[PET-OMat-S (machine-learned potential)] V5SnN6 (space group C2/m) (remark: without LO-TO splitting): highest Γ-point phonon frequency = 622 cm^-1
[PBE] WMo3N4 (space group P-3m1) (remark: without LO-TO splitting): highest Γ-point phonon frequency = 581 cm^-1